DFT results

TiN(001)/monoclinic HfO2(010)/TiN(001) capacitor, Hf atom (bonded to 7 O at 2.06 to 2.35 Å and 1 N at 2.68 Å; 2.7 Å into the monoclinic HfO2(010) from the electrode's outer plane) in a stack
functional: r²SCAN ΔSCF
remark: atoms' shifts narrowly missed their lab check; one small model of the interface; the stack has a lower, rebuilt form; a final state screened by an electron from the metal, up to 1 eV under the poorly screened one; the oxide's binding energies are probably too high
difference of the Hf 4f binding energy from that of gaseous HfF4 (the solid's counted from the Fermi level, and the gas's from the vacuum level): -7.78 eV